Computed values

rev-vdW-DF2//r2SCAN+rVV10 gives MoO2Cl2 adsorbed on a full inhibitor layer of 3-hexyne (bound by hexyne → C6H9* + ½ H2; 3.3 per nm²) on bare Mo(110) (1.54 nm² cell) (remark: not checked against measurements; the adsorbed precursor is ionized, so this holds only at about one per cell) an energy of molecular adsorption, with negative values meaning bound of -0.56 eV.